Simulation summary

According to r2SCAN, the ordered Ba0.5Ca0.5O2 (1-10) surface (space group P-1) (outermost layer O, subsurface BaCaO2) has a position of filled surface states above the valence band edge of 0.24 eV and an isotropic surface stress f (tensile positive) of 1.1 N/m.

According to r2SCAN, the LaSeF (10-11) surface (space group P63/mmc) (outermost layer half a plane of Se, subsurface F) has a position of filled surface states above the valence band edge of 0.20 eV and an isotropic surface stress f (tensile positive) of 1.9 N/m.

According to r2SCAN, the columbite-type MgV2O6 (010) surface (outermost layer 2 O, subsurface 2 O, 2 O and MgV2) has a position of filled surface states above the valence band edge of 0.17 eV and an isotropic surface stress f (tensile positive) of -0.9 N/m.

At the r2SCAN+U level, the (11-1) surface of Ni2P2O7 (space group C2/m) (ending in 2 O over P) shows a position of filled surface states above the valence band edge of 0.66 eV, an energy separation of unfilled surface states below the conduction-band bottom of 0.50 eV and an isotropic surface stress f (tensile positive) of 0.8 N/m.